Computed values

NH3 adsorbate on the Mo(110) slab with a pre-existing adlayer of 2.3 Cp rings/nm², A = 1.75 nm² / r2SCAN+rVV10//rev-vdW-DF2 (remark: the same calculation in rev-vdW-DF2 missed its lab check on clean surfaces; the clean surface's cell may differ in width) / change in adsorption energy from the clean surface (positive if weaker) 0.32 eV
AlH3(N(CH3)3) adsorbed on Ru(0001) precovered with 13.8 Al per nm², A = 1.02 nm² / optB88-vdW//rev-vdW-DF2 (remark: the same calculation in rev-vdW-DF2 missed its lab check on clean surfaces; an adsorbed state may be short-lived; it may split as it lands) / change in adsorption energy from the clean surface (positive if weaker) 3.07 eV